Computed values

Calculations on PbMg4Se5 in Imm2 with DFT-LDA yield an electron effective mass of 0.70 m_e.
Calculations on MgIn2HfO6 in R3 with DFT-LDA yield an electron effective mass of 0.32 m_e.
Calculations on PTaO<sub>4</sub> in Amm2 with r2SCAN meta-GGA yield an electron effective mass of 1.35 m_e.
With HSE06 hybrid DFT, we obtain for MgBaPO<sub>4</sub>F in C2/c an electron effective mass of 0.45 m_e.
With r2SCAN+D3(BJ)-ATM, we obtain for MgB<sub>2</sub>SeS<sub>3</sub> in Cm an electron effective mass of 0.59 m_e.
Calculations on ordered Mg<sub>0.25</sub>Zn<sub>0.75</sub>Se<sub>0.5</sub>Te<sub>0.5</sub> in P3m1 with r2SCAN+D3(BJ) yield an electron effective mass of 0.15 m_e.
With r2SCAN meta-GGA, we obtain for V<sub>2</sub>HfO<sub>4</sub> in Imma an electron effective mass of 1.03 m_e.
With r2SCAN meta-GGA, we obtain for BiAl₄InSb₄ in Cm an electron effective mass of 0.07 m_e.
With DFT (PBEsol), we obtain for HfCdZnO<sub>4</sub> in Amm2 an electron effective mass of 0.27 m_e.
With r2SCAN meta-GGA, we obtain for HgBe<sub>3</sub>S<sub>4</sub> in P-43m an electron effective mass of 0.22 m_e.
With HSE06 hybrid DFT, we obtain for Zn<sub>3</sub>Sr<sub>2</sub>O<sub>5</sub> in Immm an electron effective mass of 0.33 m_e.
With r2SCAN meta-GGA, we obtain for SiGe<sub>5</sub> in P6<sub>3</sub>mc (remark: doubtful) an electron effective mass of 0.12 m_e.
With HSE06 hybrid DFT, we obtain for SbInSe<sub>2</sub> in Cm (remark: doubtful) an electron effective mass of 0.24 m_e.
With MS2, we obtain for AlNaSeS in C2 an electron effective mass of 0.28 m_e.
Calculations on ordered Mg<sub>0.125</sub>Cd<sub>0.875</sub>S<sub>0.125</sub>Se<sub>0.875</sub> in P3m1 with WC yield an electron effective mass of 0.08 m_e.
Calculations on YAlO<sub>3</sub> in P2<sub>1</sub>/m with r2SCAN meta-GGA yield an electron effective mass of 0.48 m_e.